First-principles data

With DFT-PBE, we obtain for Cu3Au-type NiPt3 (remark: doubtful) an enthalpy of mixing ΔH_mix with respect to pure Fm-3m platinum and Fm-3m nickel of -65.13 meV per atom.